Calculated properties

Crystal, Space group, Theory, Result
ThIBr3, C2/m, r²SCAN+rVV10, "electrons per atom (filled shells, Th 6d) 2.2; electrons per atom (filled shells, Th 5f) 0.6; band centre from the valence band top (filled shells, Th 5f) -1.22 eV; electrons per atom (filled shells, I 5p) 5.2; band centre from the valence band top (filled shells, I 5p) -1.12 eV; electrons per atom (filled shells, Br 4p) 5.2"
C2H3KN10O3, P21/c, r²SCAN+rVV10, "electrons per atom (filled shells, N 2p) 3.0; band centre from the valence band top (filled shells, N 2p) -4.50 eV; electrons per atom (filled shells, H 1s) 0.4; band centre from the valence band top (filled shells, H 1s) -7.04 eV"
Ga6PaPu, P-6m2, DFT-r2SCAN, "electrons per atom (filled shells, Pu 5f) 5.4; band centre from the Fermi level (filled shells, Pu 5f) -0.86 eV; electrons per atom (filled shells, Ga 4s) 1.0; band centre from the Fermi level (filled shells, Ga 4s) -6.05 eV; electrons per atom (filled shells, Ga 4p) 1.8; band centre from the Fermi level (filled shells, Ga 4p) -3.22 eV"
Tl3Cd2SbO6, C2/m, DFT-r2SCAN, "electrons per atom (filled shells, Sb 5s) 0.7; band centre from the valence band top (filled shells, Sb 5s) -7.86 eV; electrons per atom (filled shells, Sb 5p) 1.1; band centre from the valence band top (filled shells, Sb 5p) -4.35 eV; electrons per atom (filled shells, O 2p) 5.1; band centre from the valence band top (filled shells, O 2p) -2.48 eV"
AlB2Ca2Rh5, P4/mbm, DFT-r2SCAN, "electrons per atom (filled shells, Rh 4d) 8.4; band centre from the Fermi level (filled shells, Rh 4d) -2.64 eV; electrons per atom (filled shells, Al 3p) 2.3; band centre from the Fermi level (filled shells, Al 3p) -3.01 eV; electrons per atom (filled shells, B 2p) 2.4; band centre from the Fermi level (filled shells, B 2p) -4.03 eV"
BPdRh2Y, P4/mmm, DFT-r2SCAN, "electrons per atom (filled shells, Y 4d) 1.9; band centre from the Fermi level (filled shells, Y 4d) -3.22 eV; electrons per atom (filled shells, Rh 4d) 8.4; band centre from the Fermi level (filled shells, Rh 4d) -2.86 eV; electrons per atom (filled shells, Pd 4d) 9.2; band centre from the Fermi level (filled shells, Pd 4d) -4.05 eV"
FeVZn2, I4/mmm, DFT-r2SCAN, "electrons per atom (filled shells, V 3d) 4.2; band centre from the Fermi level (filled shells, V 3d) -1.88 eV; electrons per atom (filled shells, Fe 3d) 6.8; band centre from the Fermi level (filled shells, Fe 3d) -2.87 eV; electrons per atom (filled shells, Zn 3d) 10; band centre from the Fermi level (filled shells, Zn 3d) -7.64 eV"
I, Immm, r²SCAN+rVV10, "electrons per atom (filled shells, I 5p) 5.0; band centre from the Fermi level (filled shells, I 5p) -2.05 eV"